Calculated properties

| formula | symmetry | functional | energy of mixing from Cu2InGaO4 and Cu2InAlO4 in the P-3m1 structure [meV/atom] |
|---|---|---|---|
| Cu6In3Al2GaO12 | P-31m | GGA-PBE | -0.375 |
| Cu6In3AlGa2O12 | P-31m | BLYP | -1.036 |